First-principles data

Compound & Symmetry & Case & Theory & Remark & Result \\
\hline
process SnFBr2(g) + e⁻ → SnBr2(g) + F⁺(g) + 2e⁻ & - & - & CCSD(T)//ωB97X-D3(BJ) & not checked against measurements & E_th (thermochemical, 0 K) 20.30 eV \\
4H-Ag & P63/mmc & - & r2SCAN + SOC + Boltzmann transport & - & phonon-limited electrical resistivity along a at 373 K 2.51 μΩ·cm; c-axis phonon-limited resistivity at 373 K 2.41 μΩ·cm; phonon-limited electrical resistivity at 373 K, averaged over directions 2.47 μΩ·cm \\
OH⁻-mediated Ge–Si bond scission in the SiGe model cluster GeH2(SiH3)-SiH3 in water & - & microsolvated by 3 additional H2O, c(etchant) = 1 mol/L, direct path without an adduct & ωB97M-V/SMD//B3LYP-D4 & this method missed its lab check; no saddle was found, so a constrained structure stands in for it & electronic energy of the first transition state relative to the separated reactants (Ge-O forms, Ge-Si breaks and H transfer) 59.9 kJ/mol \\
Co(0001) (clean surface) & - & surface Co atom (bonded to H and 9 Co; level with the adsorbate-free surface's top heavy atom; one of 2 alike) beside reacted SiHMe3 (split into C3H9Si (on Co) and H (on Co)), adsorbate coverage of 1.19 per nm² & RPBE ΔSCF on r2SCAN+rVV10 geometries & its lab check passed, but had no case like this; other products may be lower; about the mean of a spin-split line & binding energy offset of the cobalt 2p3/2 photoemission peak from the substrate's own peak -0.14 eV \\
gaseous HfCl2(NMe2)2 & - & name: dichlorobis(dimethylamido)hafnium & ωB97M-V without VV10//ωB97X-D3(BJ) & - & permanent dipole moment (PDM) 3.59 D \\
reaction Ru(acac)* + O* → Ru(CH3C(O)CHC(CH2)O)* + OH* on Ru(10-15) & - & acac: acetylacetonate & rev-vdW-DF2 & this method missed its lab check & activation energy E_a (reference: reactants adsorbed separately) 1.39 eV \\
gas-phase ion-pair formation e⁻ + P(OMe)3 → P(OMe)2⁺ + OCH3⁻ + e⁻ & - & - & CCSD(T)//ωB97X-D3(BJ) & not checked against measurements & E_th (thermochemical, 0 K) 8.91 eV \\
wurtzite aluminum nitride & - & B incorporated on the N sublattice, B shifted off its lattice site (interstitial-like, adjacent vacancy), net defect charge +4, no phonon scattering by carriers, direction-averaged & HSE06 (partly with r2SCAN force constants) + T-matrix and Boltzmann transport & the same calculation in r2SCAN missed its lab check on dopants that give free carriers; the defect's scattering is probably a little low & concentration of defects at which the phonon thermal conductivity at 300 K falls by 10% 3.1e+18 cm^-3; concentration of defects at which the phonon thermal conductivity at 300 K falls by 50% 4.2e+19 cm^-3 \\